{"formula": "niobium–tantalum neutral-atom pair in isolation", "case": "lowest electronic state found, head-on collision, by centre-of-mass energy", "xc": "scalar-relativistic MP2", "remark": "not checked against measurements; lacks spin-orbit coupling, which matters here", "distance of closest approach (at 100 eV) [Å]": 1.139}
{"formula": "the aqueous cleavage of the Si-Si bond of Si(OH)3-SiH2OH (a cluster model of silicon) by F⁻", "case": "3 further explicit waters, etchant at 1 mol/L, associative path", "xc": "r2SCAN-D4/SMD//B3LYP-D4", "remark": "this method missed its lab check", "Gibbs energy of the product complex relative to the separated reactants (25 °C) [kJ/mol]": -123.5}
{"formula": "4H-CSi", "case": "V_C-V_Si pair, 4H polytype, charge +1, spin 3/2, on the hexagonal site of C and the hexagonal site of Si, about C3v symmetry, nucleus: Si with 4 C at 1.88 to 1.89 Å, 4.61 Å from the atom with the most spin, mean of 3 alike", "xc": "HSE06", "remark": "a state with opposed spins is lower; not HSE06's ground state; the isotropic part lacks core polarization", "isotropic ²⁹Si hyperfine coupling a [MHz]": -1.88, "axial ²⁹Si hyperfine coupling b (A∥ = a + 2b) [MHz]": -0.43}
{"formula": "GaN", "case": "Cr_Ga defect, net spin 2 μB at charge +1 and 3 μB at charge 0", "xc": "HSE06", "remark": "such values missed their lab check", "relaxation energy (charge +1, from the geometry of charge 0) [eV]": 0.76, "Huang Rhys factor (charge +1, from the geometry of charge 0)": 12, "effective phonon energy (charge +1, along the +1/0 configuration coordinate) [meV]": 57, "relaxation energy (charge 0, from the geometry of charge +1) [eV]": 0.78, "Huang Rhys factor (charge 0, from the geometry of charge +1)": 13, "effective phonon energy (charge 0, along the +1/0 configuration coordinate) [meV]": 54}
{"formula": "amorphous InGaZnO₄ (a-InGaZnO₄)", "case": "Zn atom (neighbours O at 1.87, 1.89 and 1.90 Å; nearest metal In at 2.99 Å; 2.36 Å from the defect) at an O vacancy holding one H (charge 0; as H on metal; the missing O was bonded to 2 In and 1 Zn; nearest metals In at 1.9 Å, In at 2.2 Å, Zn at 2.4 Å, Ga at 3.4 Å and Ga at 3.6 Å)", "xc": "LAK on r2SCAN geometries", "remark": "a learned potential made the glass; it may ionize in a larger cell; this form is never the stable one in HSE06", "net s spin on the atom (in its PAW sphere) [electrons]": 0.011, "net p spin on the atom (in its PAW sphere) [electrons]": 0.019, "net d spin on the atom (in its PAW sphere) [electrons]": 0.014}
{"formula": "HF₂⁻ attack on a Si(OH)F₂-OSiH₃ cluster representing SiO₂ with Si–O bond rupture in aqueous medium", "case": "3 further explicit waters, etchant at 1 mol/L, associative path", "xc": "r2SCAN-D4/SMD//B3LYP-D4", "remark": "this method missed its lab check; in ωB97M-V/SMD it lies below a neighboring minimum, so is no barrier from that side", "Gibbs energy of the third transition state relative to the separated reactants (H transfer, 25 °C) [kJ/mol]": -8.1}
{"formula": "the gas-phase dissociation Mo(CO)(PF3)⁺ → Mo(PF3)⁺ + CO", "xc": "ωB97M-V//ωB97X-D3(BJ)", "remark": "not checked against measurements; a ground state's spin is unsure", "dissociation energy at 0 K [eV]": 1.05}
{"formula": "Y/Cl co-substituted rutile TiO₂ (1 Ti-site Y and 1 O-site Cl per 8 f.u.)", "case": "lowest arrangement found, stress-free, space group Cm, the ideal rutile cell's axes a ≤ b", "xc": "LDA", "remark": "not checked against measurements; undoped rutile TiO2 comes out much too soft; includes local shifts around the defects", "mean polar displacement of Ti along a [Å]": 0.086, "mean polar displacement of Ti along b [Å]": 0.091, "mean polar displacement of Ti along c [Å]": 0.000}
{"formula": "clean Si₀.₅Ge₀.₅(100)-p(2×2) with buckled dimers", "case": "surface Si atom (bonded to 3 Ge; 0.9 Å below the surface's top heavy atom)", "xc": "r2SCAN ΔSCF on r2SCAN+rVV10 geometries", "remark": "one random arrangement of the alloy; less sure, as electrons probably drifted into a level that the hole pulls down", "core-level Si 2p3/2 binding energy (from the vacuum level, calibrated to one measured line) [eV]": 104.36, "core-level Si 2p3/2 binding-energy shift (relative to the substrate's own line) [eV]": 0.15, "final-state (screening) part of the Si 2p3/2 shift (relative to the substrate's own line) [eV]": -0.34}
{"formula": "clean (0001) facet of Ru", "case": "dichlorobis(cyclopentadienyl)hafnium adsorbed on a full inhibitor layer of acetic acid (bound by AcOH → C2H3O2* + ½ H2; 7.6 per nm²), less one molecule per cell,, 1.57 nm² cell", "xc": "transition-state theory on optB88-vdW//r2SCAN+rVV10", "remark": "not checked against measurements; with estimated vibrations", "log10 of the rate constant of molecular desorption in s⁻¹ (150 °C)": 11.3, "log10 of the rate constant of molecular desorption in s⁻¹ (250 °C)": 12.5}
{"formula": "the transition state of the gas-phase ligand exchange SnCl4 + BH3 → SnHCl3 + BH2Cl", "case": "singlet path", "xc": "ωB97X-D3(BJ)", "Sn-Cl distance (breaking bond) [Å]": 2.45, "Sn-Cl Mayer bond order (breaking bond)": 0.60, "B-H distance (breaking bond) [Å]": 1.26, "B-H Mayer bond order (breaking bond)": 0.69, "Sn-H distance (forming bond) [Å]": 2.05, "Sn-H Mayer bond order (forming bond)": 0.27}
{"formula": "Al₆Re", "sg": "Cmcm", "case": "r2SCAN structure, axes b < a < c", "xc": "PBEsol + Boltzmann transport with a constant mean free path", "remark": "not checked against measurements", "transverse orbital magnetoresistance Δρ/ρ (averaged over three axes, with field times mean free path at 100 T nm) [%]": 1.3, "transverse orbital magnetoresistance Δρ/ρ (averaged over three axes, with field times mean free path at 1000 T nm) [%]": 29, "longitudinal orbital magnetoresistance Δρ/ρ (averaged over three axes, with field times mean free path at 100 T nm) [%]": 0.53, "longitudinal orbital magnetoresistance Δρ/ρ (averaged over three axes, with field times mean free path at 1000 T nm) [%]": 13}
{"formula": "zinc-blende GaAs", "sg": "F-43m", "case": "vacancy of As, charge 0, spin 1/2, about Cs symmetry, nucleus: As with 4 Ga at 2.45 to 2.46 Å, 6.28 Å from the atom with the most spin, mean of 2 alike", "xc": "DD-PBE0 on HSE06 geometries", "remark": "this charge is never the stable one", "net spin on the atom (in its Voronoi cell) [electrons]": 0.018}
{"formula": "defect complex of an oxygen vacancy and an added nitrogen atom near the a-Al₂O₃/a-InGaZnO₄ heterointerface", "case": "6.4 Å into the amorphous InGaZnO4 from interface 1", "xc": "TASK", "remark": "one site in one model; a metastable level in HSE06; the glass itself may hold the carrier; the same calculation in HSE06 missed its lab check", "transition level above valence band of amorphous InGaZnO4 (0/-1) [eV]": 0.54}
{"formula": "GaP", "case": "Ru_Ga defect, net spin 2 μB at charge -1 and 3 μB at charge -2", "xc": "HISS", "remark": "the spin is unsure; such values missed their lab check", "relaxation energy (charge -1, from the geometry of charge -2) [eV]": 0.19, "Huang Rhys factor (charge -1, from the geometry of charge -2)": 9.1, "effective phonon energy (charge -1, along the -1/-2 configuration coordinate) [meV]": 20, "relaxation energy (charge -2, from the geometry of charge -1) [eV]": 0.19, "Huang Rhys factor (charge -2, from the geometry of charge -1)": 8.9, "effective phonon energy (charge -2, along the -1/-2 configuration coordinate) [meV]": 19}
{"formula": "hydroxylated monoclinic HfO2(-111), with 2.3 terminal OH and 2.3 bridging OH per nm²", "case": "C atom (in C3H7Cl2Si; bonded to 2 H and 2 C) of reacted Si(nPr)Cl3 (split into C3H7Cl2Si (on Hf and O) and Cl (on Hf)), coverage 0.76 per nm²", "xc": "r2SCAN ΔSCF on r2SCAN+rVV10 geometries", "remark": "not checked against measurements; other products may be lower", "core-level C 1s binding-energy shift (relative to C bonded to 2 H and 2 C in gaseous Si(nPr)Cl3) [eV]": -1.49, "initial-state part of the C 1s shift (relative to C bonded to 2 H and 2 C in gaseous Si(nPr)Cl3) [eV]": -0.52, "final-state (screening) part of the C 1s shift (relative to C bonded to 2 H and 2 C in gaseous Si(nPr)Cl3) [eV]": -0.97}
{"formula": "elementary step N(CH₃)₂* + NH₃* → HN(CH₃)₂* + NH₂* on Hf/N-terminated HfN(100)", "xc": "optB88-vdW//rev-vdW-DF2", "remark": "not checked against measurements; the program warned about an electronic state", "reaction energy (each species adsorbed separately) [eV]": 0.01}
{"formula": "bare TiSi₂(001) in the C54 phase", "case": "reaction Ru(tmm)(CO)3 → Ru(tmm)(CO)2* + CO* (Ru(tmm)(CO)3 = tricarbonyl(trimethylenemethane)ruthenium) at a full inhibitor layer of 3-hexyne (bound by hexyne → C6H9* + H*; 2.6 per nm²), less one molecule per cell,, 1.57 nm² cell", "xc": "r2SCAN+rVV10", "remark": "the slab has a lower form", "reacting Ru-C distance at the transition state [Å]": 3.20, "reacting Ru-Si distance at the transition state [Å]": 3.90, "reacting C-Si distance at the transition state [Å]": 1.88}
{"formula": "a 3-atom Re cluster on monolayer WSe2", "case": "unreacted with the surface", "xc": "r2SCAN+rVV10", "remark": "this method missed its lab check; rests on an intact structure that is metastable against reacting with the surface; the flat form may be barely stable, or a saddle", "energy of the heaped or upright form less the flat-lying form [eV]": -0.73}
{"formula": "β-Si₃N₄(0001) surface with OH and NH densities of 6.0 and 6.0 nm⁻², respectively", "case": "reaction OH* + AcOH → OAc* + H2O (AcOH = acetic acid), 1.50 nm² cell", "xc": "rev-vdW-DF2//r2SCAN+rVV10", "remark": "r2SCAN+rVV10 missed its lab check on barriers; the slab has a lower form", "activation barrier (from the adsorbed state) [eV]": 1.71, "transition-state energy (relative to the separated reactants) [eV]": 0.98}
{"formula": "Ga3≡N• dangling bond near the SiO₂/polar GaN interfaces", "case": "SiO₂/N-polar GaN(0001̄) interface 2, 1.0 Å away on the GaN side, EF = EV(GaN), relative to H₂ molecules", "xc": "r2SCAN", "remark": "one site in one model; not checked against measurements", "formation energy from the H-passivated site (charge 0) [eV]": 2.51, "formation energy from the H-passivated site (charge -1) [eV]": 3.68}
{"formula": "gas-phase electron-impact dissociative ionization RhCl(OH) + e⁻ → OH⁺ + RhCl + 2e⁻", "xc": "CCSD(T)//ωB97X-D3(BJ)", "remark": "not checked against measurements", "thermochemical threshold energy at 0 K [eV]": 16.00}
{"formula": "amorphous Ga-Zn oxide (Ga:Zn = 1:5)", "case": "Zn atom (with a share of the trapped electrons; neighbours O at 1.88, 1.99 and 2.09 Å; nearest metal Zn at 2.49 Å; 1.83 Å from the defect) at an O vacancy (charge 0; the missing O was bonded to 1 Ga and 3 Zn; nearest metals Zn at 1.3 Å, Zn at 1.6 Å, Zn at 1.8 Å, Ga at 2.3 Å and Zn at 3.3 Å)", "xc": "r2SCAN", "remark": "not checked against measurements; a learned potential made the glass; with the core hole its sign may differ", "initial-state Zn 1s binding-energy shift (relative to its element's mean in the defect-free film) [eV]": 0.42, "initial-state Zn 1s binding-energy shift (relative to the same atom without the defect) [eV]": 1.02}
{"formula": "sixth transition state in the aqueous cleavage of the Si-N bond of Si(SiH3)(NH2)2-NHSiH3 (a cluster model of silicon-rich nitride) by HF", "case": "3 further explicit waters, etchant at 1 mol/L, associative path; at this point: Si-N breaks", "xc": "B3LYP-D4/C-PCM", "Si-N distance (bond to the leaving group) [Å]": 2.507, "magnitude of the imaginary frequency [cm-1]": 71}
{"formula": "amorphous In-Ga-Zn oxide (In:Ga:Zn = 2:1:1)", "case": "O atom (bonded to 3 In and 1 Ga; 2.68 Å from the defect) at an O vacancy holding one H (charge +1; as H on metal; the missing O was bonded to 1 In and 2 Ga; nearest metals Ga at 1.8 Å, In at 2.0 Å, Ga at 2.7 Å, Zn at 3.2 Å and In at 3.3 Å)", "xc": "r2SCAN", "remark": "not checked against measurements; a learned potential made the glass; without the cell's charged background, about 0.2 eV higher per unit of positive charge; with the core hole its sign may differ", "initial-state O 1s binding-energy shift (relative to its element's mean in the defect-free film) [eV]": 0.21, "initial-state O 1s binding-energy shift (relative to the same atom without the defect) [eV]": 0.03}
{"formula": "bixbyite In2O3", "sg": "Ia-3", "case": "Se on O's site", "xc": "DD-RSH-CAM", "remark": "an unsure finite-size correction; the carriers may be the host's own; a charge may not be stable; the host's gap may be too wide", "transition level above valence band (+6/+4) [eV]": 1.51, "transition level below conduction band (+6/+4) [eV]": 2.17}
{"formula": "methylated amorphous SiO2 (a model of SiOCH), with 2.8 Si-CH3 and 1.4 OH per nm²", "case": "full inhibitor layer of phenol (bound by phenol → C6H5O* + H*, opening a bond of the surface), 1.45 nm² cell, 3.4 molecules per nm²", "xc": "optB88-vdW//r2SCAN+rVV10", "remark": "r2SCAN+rVV10 missed its lab check on layers' densities and losses; one patch of a glass that a learned potential made; the layer with a gap isn't in its best packing; the slab may have a lower form; this layer may not form", "reaction energy of putting back the most weakly held molecule [eV]": -1.98}
{"formula": "amorphous phase of In-Ga-Zn-O with 4:1:1 cation stoichiometry", "case": "O atom (neighbours Ga at 1.84 Å (which has 3 O), Zn at 2.00 Å (4 O), Zn at 2.03 Å (4 O), Zn at 2.20 Å (4 O); 2.6 Å from the defect) at an O vacancy (charge +1; the missing O was bonded to 1 In, 1 Ga and 2 Zn; nearest metals Ga at 1.7 Å, Zn at 2.3 Å, In at 2.4 Å, Zn at 2.5 Å and Zn at 3.3 Å)", "xc": "HSE06 on r2SCAN geometries", "remark": "a learned potential made the glass; it may ionize in a larger cell; this form is never the stable one in HSE06", "net s spin on the atom (in its PAW sphere) [electrons]": 0.006, "net p spin on the atom (in its PAW sphere) [electrons]": 0.045}
{"formula": "H atom transfer from adsorbed SiHBr₃ to the Si-terminated (112) surface of tetragonal WSi₂, leaving SiBr₃*", "xc": "harmonic transition-state theory on r2SCAN+rVV10//rev-vdW-DF2", "remark": "the same calculation in rev-vdW-DF2 missed its lab check on barriers", "log10 of the forward rate constant in s⁻¹ (200 °C)": 8.3, "log10 of the forward rate constant in s⁻¹ (300 °C)": 9.0, "log10 of the forward rate constant in s⁻¹ (400 °C)": 9.5, "log10 of the backward rate constant in s⁻¹ (300 °C, per site at unit coverages)": -4.5, "log10 of the reaction probability per collision from the gas (300 °C)": -3.6}
{"formula": "bare, unpassivated (110) RuAl", "case": "surface Ru atom (bonded to 6 Al and 4 Ru, and to 2 C of the adsorbate; 0.2 Å above the adsorbate-free surface's top heavy atom) beside reacted tricarbonyl(2,3-dimethylbutadiene)ruthenium (split into C8H10O2Ru (on Al and Ru) and CO (on Ru)), coverage 1.00 per nm²", "xc": "r2SCAN on r2SCAN+rVV10 geometries", "remark": "other products may be lower", "Bader charge of Ru (ground state) [e]": -0.89, "Bader charge of Ru (with the core hole, counting its charge) [e]": -0.92}
{"formula": "gaseous Hf(NMe2)2⁻", "case": "anion of: bis(dimethylamido)hafnium", "xc": "ωB97M-V//ωB97X-D3(BJ)", "remark": "more diffuse functions might bind the anion more; the ion is at best metastable", "ground-state spin multiplicity": 2}
{"formula": "phosphorus at the (110) twist boundary (Σ3) of bcc molybdenum", "case": "substituting for Mo, 1.19 solute atoms per nm²", "xc": "LAK + Landauer transport", "remark": "the same calculation in r2SCAN missed its lab check on pure metals' clean boundaries; may not be converged", "specific resistance added to the clean boundary's [fΩ m²]": 0.198, "specific resistance [fΩ m²]": 0.990, "mean electron reflection probability [%]": 52.4, "Landauer conductance per area [×10¹⁵ S/m²]": 0.5294}